First-principles data

Nb2CTeS (space group P3m1, trigonal) was studied in r²SCAN+rVV10, where its E_form equals -0.85 eV/atom.
Within DFT-r2SCAN, Mg3Au (space group P-3c1, trigonal) is found to have a 450 nm reflectance of 71 %, a 550 nm reflectance of 72 %, a 633 nm reflectance of 70 % and a 650 nm reflectance of 70 %.
Ti4NbIn3 (space group I4/mmm, tetragonal) was studied in DFT-r2SCAN, where its minimum titanium–indium bond distance d_min equals 2.84 Å and its minimum titanium–niobium bond distance d_min equals 2.84 Å.
Within DFT-r2SCAN, Pt2AlSn (space group P21/m, monoclinic) is found to have a lightness (L*) of 77, an a* of 3, a colour coordinate b* of 5 and a C* value in CIELAB color space of 6.
CaY2Sc (space group P4/mmm, tetragonal) was studied in DFT-r2SCAN, where its width of the hyperbolic region equals 0.00 eV and its mean imaginary dielectric constant ε₂ due to interband transitions at wavelengths of 800 to 2500 nm equals 34.
Within DFT-r2SCAN, YBiO3 (space group C2/m) is found to have an electron effective mass of 0.77 m_0.
Within DFT-r2SCAN, La12YAl3 (space group P4/mmm, tetragonal) is found to have a lanthanum 5d occupation number per atom of 2.3, a band center ε_5d − E_F of occupied La states of -1.02 eV, a lanthanum 4f occupation number per atom of 0.1, a band center ε_4f − E_F of occupied La states of -0.70 eV, an yttrium 4d occupation number per atom of 1.8 and a band center ε_4d − E_F of occupied Y states of -0.80 eV.
Within r²SCAN+rVV10 shifted to the HSE06 gap, RbSnSb (space group R3m, rhombohedral) is found to have a n(E ⊥ c) at 589 nm of 4.43 and an index of refraction for c-polarized light (589 nm) of 3.07.
Ba2NiPd (space group R3m, rhombohedral) was studied in r²SCAN+rVV10, where its density of electronic states at ε_F equals 0.56 per eV per atom.
Y2Ti3Sn4 (space group Pnma, orthorhombic) was studied in DFT-r2SCAN, where its density of electronic states at ε_F equals 0.54 per eV per atom.
Within DFT-r2SCAN, Ta2Mn3Al (space group P63/mmc, hexagonal) is found to have a DOS at the Fermi level (SOC included) of 0.50 per eV per atom and a cohesive energy per atom with spin-orbit coupling (SOC) of 4.94 eV/atom.
Within DFT-r2SCAN, Ba2TaVS6 (space group C2/m, monoclinic) is found to have a magnitude of the V spin magnetic moment with spin-orbit coupling of 1.52 μB.